DFT results

When Li2ScAlO4 (space group I-42m) is calculated with PBEsol, the compression modulus is 90 GPa.